{"compound": "gas-phase dissociative electron attachment e⁻ + Ti(NHtBu)(OMe)3 → Ti(OMe)3 + NHtBu⁻", "method": "ωB97M-V//ωB97X-D3(BJ)", "remark": "not checked against measurements", "minimum energy thermochemically required for the reaction at 0 K [eV]": 2.41}
{"compound": "HfC", "space_group": "Fm-3m", "system": "platinum diffusion by exchange with a vacancy, substituting for Hf, as a complex with a vacant Hf site", "method": "PBEsol on r2SCAN geometries", "remark": "not checked against measurements", "binding energy of the solute–vacancy pair (positive values mean binding) [eV]": 2.67}